DFT results

According to r2SCAN, with faces that a learned potential relaxed and DFT didn't, monoclinic HfNi3Si2 [C2/m] has a formation energy of a 5 nm particle, from slabs that a learned potential relaxed and DFT didn't of -0.490 eV per atom.
According to DD-r2SCANH with spin-orbit coupling, hexagonal Bi2O9Si3 [P63/m] has a theoretical band gap of 6.21 eV.
At the HSE06+D3 level, Mg7In8SnSe16S4 [P3m1] shows a net magnetic moment of 0.00 μB/atom.
At the r2SCAN+rVV10 level, In3TeSe3 [R-3] shows a bulk modulus of 32 GPa.